Calculations on a (110) slab of PdFe2Ti3 (space group P4/mmm) (10.1 Å film) with r2SCAN yield a mean nearest-neighbour (NN) spacing of 2.491 Å, a slab thickness between the outermost nuclei of 8.459 Å and a shortest interatomic contact of 2.304 Å.
Calculations on the As_S defect (site 5 of 6) in MoW2S6 (space group P1) (1 in 24) with rVV10 yield a substitution energy of 1.92 eV.
With PBEsol, we obtain for the (100) surface of AgCd2AlSe4 (space group I-42m) (15.0 Å film) an E_surf of 0.56 J/m².
With HSE06, we obtain for the Al_Tl defect in TlSr2SbO6 (space group R-3) (1 in 4) a substitution energy of -5.98 eV.
With r2SCAN, we obtain for the Sn_In defect in InPdHf (space group P31m) (1 in 9) a cell length a of 7.565 Å, a unit-cell parameter c of 3.451 Å, an average of the 4 shortest interatomic distances from the doping site of 2.729 Å and a volume change per atom of -0.220 %.
With rMS-RPBEl, we obtain for a 2D form of CaO4Cl2 (space group Ccce) (2 layers) a calculated band-gap energy of 3.55 eV.
With PET-OMat-S (machine-learned potential), we obtain for the Al_Zn defect in Zn3Rh2Y (space group P6/mmm) (1 in 18) a substitution energy of -0.79 eV.
Calculations on Al3Sc5 (space group P4/mmm) with PBEsol yield an incompressibility of 74 GPa.
With MS1, we obtain for GeGaSbSe (space group P3m1) (remark: doubtful: the result may owe much to the strain of another method's geometry) an effective mass of electrons of 0.16 m_e.
With HSE06, we obtain for a (11-20) film of Cs4KH5 (about 9 Å thick (on the ordered crystal's own axes), with Tl for the outermost Cs) a calculated smallest valence-to-conduction band gap at the same k-point of 2.548 eV.
Calculations on the Sn_Bi defect in Bi2Ba2O2Se3 (space group C2/m) (1 in 6) with BEEF-vdW (remark: doubtful: the moment doesn't fit the electron count, so bands are partly filled on this k-mesh) yield a net spin magnetisation per cell of 0.746 μB and a maximum local spin moment of 0.148 μB.
With v2-sregTM, we obtain for the (110) surface of TiNiSb (space group F-43m) (12.5 Å film) a near-Fermi-level density of states (DOS, window half-width ≈ 0.2 eV) of 0.668 states/eV per atom.
With vdW-DF2, we obtain for Sc3AsSe2 (space group C2/m) a near-Fermi-level density of states (DOS, window half-width ≈ 0.4 eV) of 0.544 states/eV per atom.
With HSE06, we obtain for a (100) slab of VCsSe2 (space group C2/c) (10.5 Å film) (remark: doubtful: it includes the strain energy of another functional's geometry) an E_surf of 0.17 J/m².
Calculations on the (100) surface of CaFeO3 (space group Pnma) (7.9 Å film) with r2SCAN yield a magnetization M of 0.80 μ_B/atom.
Calculations on the S_P defect (site 3 of 4) in AlB3P4 (space group R3m) (1 in 16) with MACE-MPA-0 (machine-learned potential) yield a substitution energy of -0.76 eV.